Calculated properties

BaSrZrSnO6 (space group F-43m) by G0W0 with spin-orbit coupling => computed band gap 6.52 eV
tin monotelluride (space group Pm-3m) by DFT (r2SCAN) => hyperbolic window width ΔE 0.00 eV, chroma 12, L* value 79.3, a* -3, yellowness (b*) -12, smallest principal value of ħω_p 6.68 eV
Mg2Al2Se4S (space group P3m1) by rev-vdW-DF2 => magnetic moment 0.00 μB per atom
Tl3AsO4 (space group P63) by G0W0 from r2SCAN => computed Eg,dir − Eg (G0W0, no excitonic effects) 0.21 eV
Ca3In2O6 (space group Pbam), (010) surface by DFT (r2SCAN) => specific surface energy 1.12 J m-2
Sc2ZnSi3 (scandium zinc silicide) (space group Fmmm) by DFT (r2SCAN) => magnetic moment 0.00 μB per atom
ordered ZnSe0.75S0.25 (space group P-43m), temperature: 600, bands: hse06, carriers: holes, doping: 19 by strained cells' levels (r2SCAN, without spin-orbit coupling) => deformation potential E_def of the valence band 2.2 eV
silicon(II) sulfide(010) (space group Cmc2_1) by r2SCAN+D4 => specific surface energy 0.11 J m-2
Cr3AlB4 (chromium aluminum boride) (space group Pmmm), (103) face by DFT (r2SCAN) => workfunction 4.87 eV
AcMn2O6 (actinium manganese oxide) (space group P-31m) by DFT (r2SCAN) => largest atom-resolved magnetic moment 2.26 μB, magnetisation μ0M 0.51 T, abs(P(EF)) 100 %, energy gain of the FM state over the most stable alternative spin configuration 18 meV per magnetic atom
SrZnO2 (space group Pnma) by DFT (r2SCAN) => low-frequency dielectric constant 13.2
Zn2AlO2N (space group Pca2_1), wavelength: 405, thickness: 400, diameter: 20, bias: 0.8, gap: HSE06, bands: semilocal by AMSET (on r2SCAN's bands) => μe in the photodiode 236.2 cm² V⁻¹ s⁻¹, μh (photodiode) 14.2 cm² V⁻¹ s⁻¹